Within r²SCAN on HSE06 geometries, a defect pair of Zn at the Al position and a N vacancy defect (Zn_Al–Vac_N) in wurtzite AlN [P6_3mc] (charge -1, spin 1/2, about Cs symmetry, nucleus: Al with 4 N at 1.87 to 1.89 Å, 3.05 Å from the atom with the most spin) (remark: the isotropic part lacks core polarization) is found to have an isotropic hyperfine parameter a for ²⁷Al of 17.1 MHz and a ²⁷Al anisotropic hyperfine constant b (A∥ = a + 2b) of 1.39 MHz. A defect pair of C at the O position and Cu in an interstitial position (C_O–Cu_i) in α-Al2O3 (charge +1, spin 1, about C1 symmetry, nucleus: Al with 5 O at 1.84 to 2.04 Å and 1 C at 2.02 Å, 2.02 Å from the atom with the most spin) was studied in HSE06 (remark: the isotropic part lacks core polarization), where its isotropic hyperfine parameter a for ²⁷Al equals 16.4 MHz and its ²⁷Al anisotropic hyperfine constant b (A∥ = a + 2b) equals 2.86 MHz.